DFT results

Cu2Sb-type manganese aluminum germanide, P as a dilute alloying solute by r²SCAN (remark: it replaces Ge) → dissolution energy at saturation 0.74 eV, misfit volume ΔV -2.4 Å³ per solute atom
Ti₃O (P3̄1c), dilute barium on the titanium site by r²SCAN → dissolution energy at saturation 4.99 eV, misfit volume ΔV 11.6 Å³ per solute atom
niobium arsenide (I4₁md), S as a dilute alloying solute by r²SCAN (remark: it replaces As) → dissolution energy at saturation 0.15 eV, misfit volume ΔV -3.9 Å³ per solute atom
dicobalt boride (I4/mcm), Au as a dilute alloying solute by r²SCAN (remark: it replaces Co) → dissolution energy at saturation 2.39 eV, misfit volume ΔV 7.8 Å³ per solute atom
CaLaCo₄B₄ (P4/mmm), Mn as a dilute alloying solute by r²SCAN (remark: it replaces Co) → dissolution energy at saturation 1.02 eV, misfit volume ΔV 3.6 Å³ per solute atom, magnetic moment m of the solute 1.4 μ_B
orthorhombic copper germanide, Ir as a dilute alloying solute by r²SCAN (remark: it replaces Cu) → dissolution energy at saturation 0.69 eV, misfit volume ΔV 3.4 Å³ per solute atom
Cu₇Ag (Fm3̄m), V as a dilute alloying solute by r²SCAN (remark: it replaces Ag) → dissolution energy at saturation 0.17 eV, misfit volume ΔV -2.3 Å³ per solute atom, magnetic moment m of the solute 2.0 μ_B
coloradoite (mercury telluride), Zn as a dilute alloying solute by r2SCAN+rVV10 (remark: it replaces Hg) → dissolution energy at saturation 0.10 eV, misfit volume ΔV -14.4 Å³ per solute atom
C49 TiSi2 (Cmcm), dilute Au solute by r²SCAN (remark: it replaces Si) → dissolution energy at saturation 0.20 eV, misfit volume ΔV 5.3 Å³ per solute atom
LaRh2Ge2 (I4/mmm), dilute Ir solute by r²SCAN (remark: it replaces Rh) → dissolution energy at saturation 0.00 eV, misfit volume ΔV 0.0 Å³ per solute atom
FeB-type titanium monosilicide (Pnma), Ca as a dilute alloying solute by r²SCAN (remark: it replaces Ti) → dissolution energy at saturation 2.11 eV, misfit volume ΔV 12.5 Å³ per solute atom
B2 MnNi, Sn as a dilute alloying solute by r²SCAN (remark: it replaces Mn) → dissolution energy at saturation 0.54 eV, misfit volume ΔV 5.8 Å³ per solute atom